Calculated properties

r²SCAN predicts that In interstitial in a-Y2O3 (defect charge 0, energetically preferred site of each cell, arithmetic mean over cells) (remark: not checked against measurements; a learned potential made the glass) has a solution energy relative to bulk In of 1.80 eV and a solution energy with a gas-phase In atom as reference of -0.60 eV.
RPBE on r²SCAN geometries gives a Sb substitutional on Ta in N6Ta5 in No. 193 (lowest-energy inequivalent site) (remark: not checked against measurements) a solution energy of Sb relative to bulk Sb and bulk Ta of 5.50 eV.